First-principles data

## Nd2O2(CN2) [#164]
r2SCAN meta-GGA results
field gradient Vzz (C): -4.14 ×10²¹ V/m²
field gradient's asymmetry (C): 0.00
field gradient Vzz (O): -0.49 ×10²¹ V/m²
field gradient's asymmetry (O): 0.00
quadrupole coupling size (O): 0.305 MHz
highest NQR line (O): 0.091 MHz

## rosiaite-type MnSb2O6
r²SCAN+U results
field gradient Vzz (Mn): -0.084 ×10²¹ V/m²
field gradient's asymmetry (Mn): 0.00
quadrupole coupling size (Mn): 0.670 MHz
highest NQR line (Mn): 0.201 MHz
field gradient Vzz (Sb): 5.92 ×10²¹ V/m²
field gradient's asymmetry (Sb): 0.00

## TiFe6Al [#123]
r2SCAN meta-GGA results
field gradient Vzz (Ti): -1.45 ×10²¹ V/m²
field gradient's asymmetry (Ti): 0.00
quadrupole coupling size (Ti): 8.68 MHz
highest NQR line (Ti): 1.86 MHz
field gradient Vzz (Al): -0.14 ×10²¹ V/m²
field gradient's asymmetry (Al): 0.00

## SrMg6Ga2 [#123]
r2SCAN meta-GGA results
field gradient Vzz (Sr): 2.24 ×10²¹ V/m²
field gradient's asymmetry (Sr): 0.00
quadrupole coupling size (Sr): 16.5 MHz
highest NQR line (Sr): 2.76 MHz
field gradient Vzz (Ga): 2.03 ×10²¹ V/m²
field gradient's asymmetry (Ga): 0.00